DFT results

With r2SCAN meta-GGA, we obtain for monoclinic In2F3 (C2/m, no. 12) (remark: without LO-TO splitting) a highest Γ-point phonon frequency of 385 cm⁻¹.
With r2SCAN+U, we obtain for monoclinic Sc2MnNiO6 (P21/c, no. 14) (remark: without LO-TO splitting) a highest Γ-point phonon frequency of 672 cm⁻¹.
Calculations on rhombohedral IrSe2F (R3m, no. 160) with r2SCAN+rVV10 (remark: without LO-TO splitting) yield a highest Γ-point phonon frequency of 556 cm⁻¹.
With r2SCAN meta-GGA, we obtain for tetragonal BiCuOS (bismuth copper oxysulfide) (P4/nmm, no. 129) (remark: without LO-TO splitting) a highest Γ-point phonon frequency of 444 cm⁻¹.
With r2SCAN meta-GGA, we obtain for monoclinic Be3(AsO4)2·2H2O (C2/c, no. 15) (remark: without LO-TO splitting) a highest Γ-point phonon frequency of 3668 cm⁻¹.
With r2SCAN meta-GGA, we obtain for rhombohedral Ta3Zn2Bi3O14 (R-3m, no. 166) (remark: has imaginary modes; without LO-TO splitting) a highest Γ-point phonon frequency of 891 cm⁻¹.
With r2SCAN meta-GGA, we obtain for MgCd2S3 (Imm2) (remark: without LO-TO splitting) a highest Γ-point phonon frequency of 338 cm⁻¹.
With r2SCAN meta-GGA, we obtain for tetragonal Y2Ba3F12 (P4/mbm, no. 127) (remark: without LO-TO splitting) a highest Γ-point phonon frequency of 457 cm⁻¹.
With r2SCAN+U, we obtain for cubic Mn4Be3Si3O12S (P-43n, no. 218) (remark: without LO-TO splitting) a highest Γ-point phonon frequency of 1017 cm⁻¹.
With r2SCAN+U, we obtain for GdTiO3 (Pnma) (remark: without LO-TO splitting) a highest Γ-point phonon frequency of 640 cm⁻¹.
With r2SCAN meta-GGA, we obtain for Ag2ZnSiO4 (Pc) (remark: without LO-TO splitting) a highest Γ-point phonon frequency of 930 cm⁻¹.
With r2SCAN meta-GGA, we obtain for rhombohedral BaPdF6 (barium hexafluoropalladate) (R-3m, no. 166) (remark: has imaginary modes; without LO-TO splitting) a highest Γ-point phonon frequency of 578 cm⁻¹.
Calculations on orthorhombic C5H9N2O8Tm (C2221, no. 20) with r2SCAN+rVV10 (remark: without LO-TO splitting) yield a highest Γ-point phonon frequency of 3457 cm⁻¹.
With r2SCAN meta-GGA, we obtain for orthorhombic BiO2 (bismuth dioxide) (Pmc21, no. 26) (remark: without LO-TO splitting) a highest Γ-point phonon frequency of 634 cm⁻¹.
With r2SCAN meta-GGA, we obtain for orthorhombic TaAl3LaSr3O12 (Amm2, no. 38) (remark: has imaginary modes; without LO-TO splitting) a highest Γ-point phonon frequency of 852 cm⁻¹.
Calculations on Nb6Zn7 (R-3m) with r2SCAN meta-GGA (remark: without LO-TO splitting) yield a highest Γ-point phonon frequency of 298 cm⁻¹.